First-principles data

formula, case, theory, remark, QTAIM charge of the attacked Ga center [e], atoms-in-molecules (AIM) net charge of the leaving oxygen [e], Bader charge of the molecule-derived attacking H [e], QTAIM charge of the transferred H atom [e]
amorphous Ga2O3, "reaction Ga-O + H2 → Ga-H + H-O of one molecule with one Ga-O bond, at one 1.79 Å bond picked for a low transition state, with the attacked Ga bonded to 4 O, and the leaving O to 2 Ga at an angle of 103° to the bond, in the product", r2SCAN+rVV10, a learned potential made the glass; other bonds change too; reducing the cations instead may be far more favourable, 1.70, -1.29, -0.34, 0.64